* Tl3WI2Cl6 (P-1): r2SCAN+U+rVV10 formation energy -0.88 eV per atom
* Nb5Si (Cmmm): r2SCAN meta-GGA nearest neighbours (Nb–Nb) 2.77 Å, nearest neighbours (Nb–Si) 2.79 Å